Computed values

According to harmonic transition-state theory on r2SCAN+rVV10//rev-vdW-DF2, the reaction Mo(NH2)(Cp)* → Mo(NH2)* + (Cp)* on Mo/N-terminated β-Mo2N(001) (remark: the same calculation in rev-vdW-DF2 missed its lab check on barriers; DFT didn't follow the whole path) has a log10(k_1/s⁻¹), forward step, T = 200 °C of -3.2, a log10(k_1/s⁻¹), forward step, T = 300 °C of -0.3, a log10(k_1/s⁻¹), forward step, T = 400 °C of 1.7 and a log₁₀(k_−1/s⁻¹), reverse step, per site with θ = 1 for each reacting adsorbate, T = 300 °C of 6.8.
According to r2SCAN+rVV10//rev-vdW-DF2, AlFI₂ on the mixed aluminum/nickel-terminated NiAl (110) surface (remark: the same calculation in rev-vdW-DF2 missed its lab check on binding energies; a bond is so stretched that an adsorbate may be little more than its pieces; some starts fell apart, so it may be short-lived) has a Gibbs free energy change on adsorption (harmonic) at 200 °C and 10 Pa of -1.16 eV, a Gibbs free energy change on adsorption (harmonic) at 300 °C and 10 Pa of -0.89 eV and a Gibbs free energy change on adsorption (harmonic) at 400 °C and 10 Pa of -0.62 eV.